crystal & case & theory & remark & result \\
\hline
SnF₄(001) surface & ligand transfer F* + Al(CH3)3 → CH3* + AlF(CH3)2, which hands CH3 to a top Sn atom (originally bonded to 6 F), simulation cell with a 1.65 nm² cross-section parallel to the surface & transition-state theory on rev-vdW-DF2//r²SCAN+rVV10 & r2SCAN+rVV10 missed its lab check on barriers; a higher saddle may lie on the way; a lower path may exist & common logarithm of the reaction frequency per free site in s⁻¹ at 150 °C, gas supplied at 1 Torr 0.8; common logarithm of the reaction frequency per free site in s⁻¹ at 250 °C, gas supplied at 1 Torr 0.5; common logarithm of the reaction frequency per free site in s⁻¹ at 350 °C, gas supplied at 1 Torr 0.3 \\
amorphous SiO₂ with a surface OH concentration of 4.1 × 10¹⁴ cm⁻² & etch step (*O)2SiF(OH) + HCl(g) → (*O)2SiClF + H2O(g) (HCl replacing OH), four-coordinate silicon site, initial bond distances 1.59 Å to fluorine and 1.59, 1.61 and 1.63 Å to oxygen, 1.45 nm² cell & transition-state theory on ωB97M-V//r²SCAN+rVV10 & r2SCAN+rVV10 missed its lab check on barriers; one patch of a glass that a learned potential made; one site of one small amorphous model; the reference surface relaxed to a lower form; the surface is metastable, as it has a lower form & common logarithm of the reaction frequency per free site in s⁻¹ at 25 °C, gas supplied at 1 Torr -7.7; common logarithm of the reaction frequency per free site in s⁻¹ at 250 °C, gas supplied at 1 Torr -3.5; common logarithm of the reaction frequency per free site in s⁻¹ at 600 °C, gas supplied at 1 Torr -1.3; log10 of the surface reaction rate constant in s⁻¹ at 25 °C, from the adsorbed state -2.7; log10 of the surface reaction rate constant in s⁻¹ at 250 °C, from the adsorbed state 3.3; log10 of the surface reaction rate constant in s⁻¹ at 600 °C, from the adsorbed state 6.5 \\
Si(111), with one H on each top Si atom & etch step (*Si)3SiF + HF(g) → (*Si)2SiF2 + *SiH (HF breaking the Si-Si back bond), 1.15 nm² cell & transition-state theory on HSE06-D3(BJ)//r²SCAN+rVV10 & r2SCAN+rVV10 missed its lab check on barriers & common logarithm of the reaction frequency per free site in s⁻¹ at 25 °C, gas supplied at 1 Torr -24.5; common logarithm of the reaction frequency per free site in s⁻¹ at 250 °C, gas supplied at 1 Torr -12.7; common logarithm of the reaction frequency per free site in s⁻¹ at 600 °C, gas supplied at 1 Torr -6.3; log10 of the surface reaction rate constant in s⁻¹ at 25 °C, from the adsorbed state -19.3; log10 of the surface reaction rate constant in s⁻¹ at 250 °C, from the adsorbed state -6.0 \\
β-phase Si₃N₄(0001) with surface group densities of 6.0 nm⁻² (NH₂) and 6.0 nm⁻² (NH) & reaction N-H* + Si(nPr)Cl3 → N-Si(nPr)Cl2* + HCl (first ligand exchange), cell cross-section 1.50 nm² parallel to the surface & transition-state theory on ωB97M-V//r²SCAN+rVV10 & r2SCAN+rVV10 missed its lab check on barriers & log10 of the number of barrier crossings per second per free site from the gas at 1 Torr, 100 °C -1.6; log10 of the number of barrier crossings per second per free site from the gas at 1 Torr, 200 °C -1.4; log10 of the number of barrier crossings per second per free site from the gas at 1 Torr, 300 °C -1.3; log10 of the number of barrier crossings per second per free site from the gas at 1 Torr, 400 °C -1.2; log10 of the surface reaction rate constant in s⁻¹, starting from the adsorbed state, at 100 °C 4.4; log10 of the surface reaction rate constant in s⁻¹, starting from the adsorbed state, at 200 °C 6.0 \\
clean Ge(111)-2×2 with adatoms & reaction SiH2Cl2(g) → SiHCl2* + H* (dissociative adsorption; SiHCl2 goes to the Ge rest atom and H to the Ge adatom) at an adatom and the nearest rest atom (bare Ge and bare Ge), 1.66 nm² cell & transition-state theory on HSE06-D3(BJ)//r²SCAN+rVV10 & r2SCAN+rVV10 missed its lab check on barriers & log10 of the number of barrier crossings per second per free site from the gas at 1 Torr, 300 °C -0.1; log10 of the number of barrier crossings per second per free site from the gas at 1 Torr, 400 °C 0.1; log10 of the number of barrier crossings per second per free site from the gas at 1 Torr, 500 °C 0.2; log10 of the surface reaction rate constant in s⁻¹, starting from the adsorbed state, at 300 °C 6.0; log10 of the surface reaction rate constant in s⁻¹, starting from the adsorbed state, at 400 °C 6.8; log10 of the surface reaction rate constant in s⁻¹, starting from the adsorbed state, at 500 °C 7.4 \\
Si₀.₅Ge₀.₅(100) fully covered by OH–Si–Ge–H dimers, with the adsorbates on alternating sides of the row & etch step (*Ge)(*GeH)(*Si)Si(OH) + HF(g) → (*GeH)(*Si)SiF(OH) + *GeH (HF breaking the Si-Ge back bond), Si site, nearest neighbors before the step: O 1.66 Å, Si 2.36 Å, Ge 2.39 Å, Ge 2.47 Å, bond broken: 2.39 Å, cell area: 1.22 nm² & transition-state theory on rev-vdW-DF2//r²SCAN+rVV10 & r2SCAN+rVV10 missed its lab check on barriers; one random arrangement of the alloy & decadic logarithm of the barrier-crossing frequency per vacant site in s⁻¹ from the gas at 1 Torr and 250 °C -5.7; decadic logarithm of the barrier-crossing frequency per vacant site in s⁻¹ from the gas at 1 Torr and 600 °C -2.3; log10 k (k in s⁻¹, reaction from the adsorbed state, 25 °C) -12.4; log10 k (k in s⁻¹, reaction from the adsorbed state, 250 °C) -1.7; log10 k (k in s⁻¹, reaction from the adsorbed state, 600 °C) 4.0 \\
bare monoclinic HfO2(-111) & etch step *Hf + *OH + HCl(g) → *Hf-Cl + H2O(g) (HCl turning OH into H2O; once the site has reacted with 1 HCl), 1.31 nm² cell & transition-state theory on ωB97M-V//r²SCAN+rVV10 & not checked against measurements; a barrierless path may exist; the products lie above the transition state & common logarithm of the reaction frequency per free site in s⁻¹ at 600 °C, gas supplied at 1 Torr 4.1; log10 of the surface reaction rate constant in s⁻¹ at 25 °C, from the adsorbed state 10.1; log10 of the surface reaction rate constant in s⁻¹ at 250 °C, from the adsorbed state 11.1; log10 of the surface reaction rate constant in s⁻¹ at 600 °C, from the adsorbed state 11.6 \\